Task: estimate the MACE-MPA-0 (machine-learned potential) result for CdCoSe2 (Cm).
Answer: shear modulus (Hill average) 9.59 GPa, Young's modulus (Hill average) 26.34 GPa, highest zone-centre vibration of the computed cell 202.1 cm⁻¹, Poisson's ratio (Hill average) 0.373, longitudinal speed of sound in a polycrystal 2.908 km/s and transverse speed of sound in a polycrystal 1.308 km/s

Task: estimate the rVV10 result for ZrSeTe (P63mc).
Answer: shear modulus (Hill average) 13.68 GPa, Young's modulus (Hill average) 36.12 GPa, elastic constant C11 88.60 GPa, elastic constant C12 34.01 GPa, elastic constant C13 14.18 GPa and elastic constant C33 36.63 GPa